Crystal; Space group; System; Functional; Remark; Result
Sr3Hf3Sb2P4; P-1; lattice fixed to that of Ba3Hf3Sb2P4; MS0; -; density of states within about 0.4 eV of the Fermi energy 0.164 states/eV per atom
Y2Co2SiGe; Imma; -; HSE06; -; "density of states within about 0.4 eV of the Fermi energy 0.308 states/eV per atom; isotropic shear modulus μ (Hill approximation) 67.84 GPa; aggregate Young's modulus Y (VRH) 164.7 GPa; ω_max(Γ) of the simulation cell 371.0 cm^-1; Poisson's ratio (Voigt–Reuss–Hill average) 0.214; aggregate compressional wave velocity VP 5.487 km/s"
VMnAs; P4/nmm; -; r²SCAN; -; "density of states within about 0.4 eV of the Fermi energy 0.483 states/eV per atom; maximum site-projected spin moment 3.873 μB"
intermetallic Ti2Cd; C2/m; -; WC; doubtful: the average over energy may be far from the value at the Fermi level itself, and can even change the other way; density of states within about 0.4 eV of the Fermi energy 0.783 states/eV per atom
Ga2AlSbAs2; C222; -; PBEsol; -; "density of states within about 0.4 eV of the Fermi energy 0.350 states/eV per atom; ω_max(Γ) of the simulation cell 276.5 cm^-1"
ordered W0.75Mo0.25Si2; P4/mmm; -; HSE06; -; density of states within about 0.4 eV of the Fermi energy 0.059 states/eV per atom
titanium chromium nitride (TiCr3N4); Pm-3m; -; HSE06; not the ground state; "density of states within about 0.4 eV of the Fermi energy 0.141 states/eV per atom; spin polarisation near the Fermi level -35.18 %; ω_max(Γ) of the simulation cell 555.5 cm^-1; maximum site-projected spin moment 2.472 μB"
Hf5FeS6; P-31m; -; r²SCAN; not the ground state; "density of states within about 0.4 eV of the Fermi energy 0.414 states/eV per atom; spin polarisation near the Fermi level 7.05 %; ω_max(Γ) of the simulation cell 348.2 cm^-1; maximum site-projected spin moment 3.120 μB"